{"compound": "SrSm2S2F4", "space_group": "C2/m", "method": "DFT (PBEsol)", "atomic volume [Å^3/atom]": 16.9}
{"compound": "ZrCu2Zn", "space_group": "Fm-3m", "system": "(110) surface", "method": "r2SCAN+rVV10", "work function φ [eV]": 4.07}
{"compound": "Cl–Si–CH2–Si–Cl dimers at +1.2% strain", "method": "DFT (PBE)", "combined strain and steric hindrance energy [eV per dimer]": 0.99, "ionisation energy [eV]": 5.38}
{"compound": "W Σ5(310) CSL boundary with two atoms of carbon", "method": "Our DFT code (PBE)", "grain-boundary energy γ_GB [J/m^2]": -0.422, "grain boundary embrittling potency [eV per solute]": 0.481, "grain boundary excess volume per unit area [angstrom]": 0.426}
{"compound": "monoclinic Cu4HgCdS4", "space_group": "No. 5", "method": "r2SCAN meta-GGA", "density [g/cm3]": 6.10, "energy relative to competing phases [meV/atom]": 41, "E_coh [eV/atom]": 3.21}
{"compound": "rhombohedral CaTiCl6", "space_group": "No. 148", "method": "HSE06 hybrid DFT", "computed minimum direct band gap [eV]": 3.33}
{"compound": "trigonal TiRe4OsN2", "space_group": "No. 164", "method": "r2SCAN meta-GGA", "density [g/cm3]": 17.37, "energy relative to competing phases [meV/atom]": 75, "E_coh [eV/atom]": 7.06, "DOS at the Fermi level [per eV per atom]": 0.42}
{"compound": "Si: silicon with 3 Si added, in charge state +2, structure dcb061", "method": "Our DFT code (PBEsol)", "total energy change from the initial state [eV]": 1.97}
{"compound": "CaLuPt", "space_group": "Cmcm", "method": "r2SCAN+rVV10", "E_f [eV/atom]": -0.84}
{"compound": "trigonal Ti2Pb2O", "space_group": "No. 164", "method": "r2SCAN meta-GGA", "atomic volume [Å^3/atom]": 19.9}
{"compound": "Bi2O2Se", "space_group": "I4/mmm", "method": "DFT (PBEsol)", "density [g/cm3]": 9.64}
{"compound": "rhombohedral La2ScInO6", "space_group": "No. 146", "method": "r2SCAN meta-GGA", "compression modulus [GPa]": 133}
{"compound": "rhombohedral BaPd3", "space_group": "No. 166", "system": "H(i) defect", "method": "r2SCAN meta-GGA", "H binding energy (one added atom) [eV]": 0.52, "partial atomic volume of a single added H atom [Å^3]": 5.3, "change in total magnetization of the cell upon insertion of one H atom [μB]": -0.55}
{"compound": "Ti4Nb2Ga2C5", "space_group": "P-3m1", "method": "r2SCAN meta-GGA", "density [g/cm3]": 5.98, "energy relative to competing phases [meV/atom]": 33, "E_coh [eV/atom]": 6.58, "DOS at the Fermi level [per eV per atom]": 0.40}
{"compound": "Σ5(310) boundary in aluminum decorated with scandium and silicon", "method": "VASP (PBEsol)", "grain-boundary energy γ_GB [J/m^2]": -0.125, "interface separation work (W_sep) [J/m^2]": 2.10, "grain boundary excess volume per unit area [angstrom]": 1.52}
{"compound": "rhombohedral YSbO3(0001) slab", "space_group": "No. 148", "method": "HSE06, with the vacuum from r2SCAN+rVV10", "ionization energy (HSE06) [eV]": 6.07, "EA (HSE06, most stable surface) [eV]": 1.71}
{"compound": "rock-salt barium monotelluride", "lab value": "formation enthalpy = -64.4 kcal/mol, or -1.4 eV/atom (298 K)", "method": "r2SCAN+rVV10", "E_f [eV/atom]": -2.11}
{"compound": "orthorhombic TiPt(110) slab", "space_group": "No. 63", "method": "DFT (PBE)", "work function φ [eV]": 3.61}
{"compound": "Cd4In3Ga5S16", "space_group": "P-4", "method": "r2SCAN+rVV10", "E_f [eV/atom]": -0.81}
{"compound": "tetragonal Sc2ZrAl(112) slab", "space_group": "No. 139", "method": "DFT (PBE)", "work function φ [eV]": 3.77}
{"compound": "InGaS3", "space_group": "Cc", "method": "r2SCAN meta-GGA", "atomic volume [Å^3/atom]": 23.7}
{"compound": "tetragonal LaIr4B4", "space_group": "No. 86", "method": "r2SCAN meta-GGA", "E_f [eV/atom]": -0.64}
{"compound": "trigonal AlWReO8", "space_group": "No. 156", "method": "r2SCAN meta-GGA", "density [g/cm3]": 5.36, "energy relative to competing phases [meV/atom]": 18, "E_coh [eV/atom]": 6.07}
{"compound": "β-beryllium monoxide(100) slab", "method": "r2SCAN+rVV10", "surface energy γ [J/m^2]": 1.22}